Bi1 Na2 O6 Ta1 (Fm-3m, No. 225), at 12 GPa by PET-MAD-S 1.6+D3(BJ) (machine-learned potential) → V/N 12.2 Å3/atom
Cd1 K1 Sb1 (P4/nmm, No. 129), +1% biaxial strain in the (001) plane by DFT-PBEsol → V/N 31.5 Å3/atom
NaMgF3 (Pnma), +4.5% uniaxial strain along [100], other dimensions held by DFT-PBEsol → mean nearest-neighbor separation 2.061 angstrom, distance from sodium to the closest atom in its first coordination shell 2.312 angstrom, first-shell Na bond distance (max.) 2.728 angstrom
Ge5 Pb1 (C2/m, No. 12), +1.5% uniaxial strain along [100] by DFT-PBE → a 16.06 angstrom, b-axis length 4.125 angstrom, lattice parameter c 10.14 angstrom, density 5.858 g cm⁻³, mean nearest-neighbor separation 2.546 angstrom, distance from germanium to the closest atom in its first coordination shell 2.455 angstrom
As1 Cl1 Mg2 (P3m1, No. 156), +2.4% biaxial strain in the (0001) plane by r²SCAN+D3(BJ) → V/N 23.3 Å3/atom
Ge1 N8 Si2 Sn3 (Pm, No. 6) by RPBE → calculated electronic band gap 1.43 eV
Mo1 O6 Se1 (P4/mmm, No. 123) by DFT (LDA) → formation energy from the elements -1.05 eV per atom
ordered Si$_{0.5}$Sn$_{0.5}$ (R3m, No. 160) by DFT-PBE → average DOS within approximately ±0.2 eV of the Fermi level 0.094 states/eV per atom
Co1 Mo4 Ru1 (R-3m, No. 166) by DFT-PBEsol → average DOS within approximately ±0.2 eV of the Fermi level 1.398 states/eV per atom
ordered GaSe$_{0.5}$S$_{0.5}$ (P6$_{3}$mc, No. 186), +1.5% biaxial strain in the (0001) plane by revPBE+D3 → average electron effective mass 0.14 m_0
Ge1 Hf2 O8 Si1 (I-4, No. 82) by PBE0@PBE → calculated electronic band gap 7.32 eV
ordered Cd$_{0.5}$Zn$_{0.5}$O (P-6m2, No. 187) by DFT-PBE → second-order elastic constant C$_{44}$ 41.64 GPa